First-principles data

PBE0@PBE gives SnGeSi2O8 (C2, #5) (+1% biaxial strain in the (010) plane) a calculated energy gap of 6.1 eV.
r²SCAN gives β-ThNi2P2 a formation energy of -1.1 eV atom⁻¹.
GGA-PBEsol gives a free-standing 2D crystal of TaWS4 (+1.5% biaxial strain in its plane) a DOS within ~0.2 eV of E_F of 0.384 states/eV per atom, an elastic strain energy of 7.242 meV atom⁻¹ and an average in-plane stress σ_2D (+ tensile, − compressive) of 2.457 N/m.
r²SCAN gives LiAgAuSn (F-43m, #216) (remark: doubtful) an average Fermi velocity of 11.86 10⁵ m/s.
PBE+D3(BJ) predicts that BiVC2 (R3m, #160) has a minimum optical phonon frequency ω_min at the Γ point (imaginary modes negative) of 82.15 cm-1.
r²SCAN+rVV10 gives NbMo3S8 (P-6m2, #187) a DOS within ~0.4 eV of E_F of 0.182 states/eV per atom.
r²SCAN predicts that MAX-phase Ti2CGe (+2% uniaxial strain along [0001]) has a lattice constant a of 3.072 Å, a lattice constant c of 13.17 Å, a mass density of 5.566 g cm⁻³, a mean nearest-neighbour distance of 2.285 Å, a distance from carbon to the closest atom in its first coordination shell of 2.125 Å and a longest C bond length in the first coordination shell of 2.125 Å. Experimentally, unstrained Ti2CGe (MAX phase, P63/mmc) has a = 3.07, c = 12.93 Å. Experimentally, unstrained Ti2CGe (P63/mmc) has a density of 5.68 g/cm³ (theoretical density from lattice parameters).
WC gives Ag5NiSn2 (Pmm2, #25) (+2.4% uniaxial strain along [001]) a DOS within ~0.2 eV of E_F of 0.329 states/eV per atom.
PBE+U gives HgV3O7 (R-3, #148) a largest atomic spin magnetic moment of 1.000 μ_B.
GGA-PBEsol gives CuPt-ordered InGaP2 (R3m) (+3% biaxial strain in the (0001) plane, other dimensions held) an electron effective mass of 0.06 mₑ. As measured, InGaP2 (partially ordered, R3m) has an electron mass of 0.08 m_e (film, from linear shift of interface free-electron to acceptor line in GaAs/InGaP2 heterostructure, magneto-photoluminescence).
rev-vdW-DF2 gives W3MoTe8 (P-6m2, #187) (+1.2% uniaxial strain along [11-20]) (remark: doubtful) an electron effective mass of 0.48 mₑ.
GGA-PBEsol gives Hf2Si3Ge5 (I-4m2, #119) a formation energy of 0.3 eV atom⁻¹.